{"formula": "adsorbed RuO4 on Ru(0001)", "xc": "rev-vdW-DF2", "remark": "some starts fell apart, so it may be short-lived", "shortest bond from adsorbate Ru to surface Ru [Å]": 2.46, "shortest bond from adsorbate O to surface Ru [Å]": 1.95, "longest Ru-O bond length within the adsorbate [Å]": 2.38}